DFT results

We ran r2SCAN meta-GGA on VWS2Te2 (space group P3m1) (remark: doubtful: it includes the strain energy of another functional's geometry) and found that its E_f is -0.53 eV per atom.
When aluminum antimonate (AlSbO4) (space group P6_3mc) is calculated with MS2 (remark: doubtful: it includes the strain energy of another functional's geometry), the E_f is -1.98 eV per atom.
We ran MS2 on a sheet of TaSe2 (remark: doubtful: it includes the strain energy of another functional's geometry) and found that its E_f is -0.82 eV per atom.
We ran DFT-LDA on TiHfN2 (space group C2/m) (remark: doubtful: it includes the strain energy of another functional's geometry) and found that its E_f is -2.14 eV per atom.
When NbTiZrN3 (space group P3m1) is calculated with r2SCAN meta-GGA, the E_f is -1.65 eV per atom.
When ZrHfN2 (space group C2/m) is calculated with PET-OMat-S (machine-learned potential), the E_f is -1.82 eV per atom.
We ran r2SCAN meta-GGA on GaPd2LaSb (space group P4/nmm) (superlattice period 1 + 1) (remark: doubtful: it includes the strain energy of another functional's geometry) and found that its E_f is -0.98 eV per atom.
We ran MACE-MPA-0 (machine-learned potential) on NiPtFePd (space group Pmmm) and found that its E_f is -0.14 eV per atom.
When PtNiCo2Fe2 (space group P4mm) (superlattice period 1 + 1) is calculated with DFT (PBEsol), the E_f is 0.00 eV per atom.
We ran DFT (PBE) on NiCoSi2Ge2 (space group P4mm) (superlattice period 1 + 1) (remark: doubtful: it includes the strain energy of another functional's geometry) and found that its E_f is -0.26 eV per atom.
When Sn2Cu2CeLa (space group P-3m1) (superlattice period 1 + 1) is calculated with DFT (PBEsol), the E_f is -0.52 eV per atom.
We ran rSCAN on WMoP2SbAs (space group Cm) (1 + 1 superlattice) and found that its E_f is -0.14 eV per atom.